Calculations on the (011) Ho2Zn(SO4)2(TeO3)2 surface (space group P-1) (top layer O, then a half-occupied layer of S2O2, O, O and Ho, from the bulk band edges) with r2SCAN meta-GGA (remark: 4f levels left out) yield an ionization potential (IP) of 9.54 eV.
Calculations on interstitial Sc in Sc2GeTe4 (space group C2/m) (in the growth that favours it most) with r2SCAN+rVV10 with HSE06 band edges (remark: further charges may be stable) yield a formation energy for EF in the middle of the band gap of 1.36 eV.
Calculations on the (100) Ba2Cu(PO4)2 surface (space group C2/m) (top layer a half-occupied layer of Cu, then O, from the bulk band edges) with r2SCAN meta-GGA yield an ionization potential (IP) of 6.42 eV.
Calculations on the (010) RbFeS2 surface (space group Immm) (top layer S, then Rb2Fe2S2, from the bulk band edges) with r2SCAN+rVV10 yield a conduction band minimum below the vacuum level of 3.85 eV.
Calculations on a sulfur-site vacancy in DyPSe3S (space group P-1) with r2SCAN+rVV10 with HSE06 band edges (remark: further charges may be stable; 4f levels left out) yield an ε(0/+) − Ev of 0.75 eV and an Ec − ε(0/+) of 1.38 eV.
With r2SCAN+U, we obtain for a (100) slab of BiCoO(AsO4) (space group P-1) (top layer BiO, then O) a surface energy of 0.47 J m⁻².
Calculations on the random-alloy phase of BeSe0.631S0.369 (space group F-43m) with HSE06 hybrid DFT yield a theoretical band-gap energy (incl. SOC) of 3.49 eV and a theoretical band gap bowing parameter of 0.48 eV.
Calculations on the (110) alpha-FeSO4 surface (top layer a half-occupied layer of Fe, then O) with r2SCAN+U yield a surface relaxation Δz of the outer Fe atoms (relative to the slab center, outward positive) of -1.00 angstrom.